TiVMoCo (space group P4mm) / r²SCAN / electronic DOS in a window of about ±0.2 eV centered on the Fermi energy: 0.860 states/eV per atom / average Fermi velocity: 2.213 10⁵ m/s
Ca2AuGa (space group Amm2), (110) surface, 9.1 Å film / GGA-PBEsol (remark: doubtful: this method may have relaxed the cell to another structure than the given one) / electronic DOS in a window of about ±0.2 eV centered on the Fermi energy: 0.738 states/eV per atom